Within hybrid DFT (HSE06), Bi2 Ca1 O4 (C2/m) is found to have a calculated E_g^dir of 3.197 eV.
Within HISS, Fe substituting for Pd in Pd2CuAl (I4/mmm) (25% Fe) is found to have a density of states within about 0.4 eV of the Fermi energy of 0.240 states/eV per atom, a degree of spin polarisation around E_F of 7.15 %, a net spin magnetic moment per cell of 2.922 μB and a largest single-site spin moment (m_max) of 3.085 μB.
Al at the Ni position (Al_Ni) (site 5 of 5) in Co3 Cu2 Ni5 (P3m1) (Al doping level: 20%) was studied in PBEsol+DMFT, where its largest long-lived d-shell local moment in the paramagnetic state equals 1.124 μB and its largest instantaneous d-shell magnetic moment equals 1.724 μB.
Within r2SCAN+SOC, the Ga2 Y1 Zn2(1 0 0) surface (P4/nmm) (t_film = 8.1 Å) is found to have an electron work function of 4.20 eV.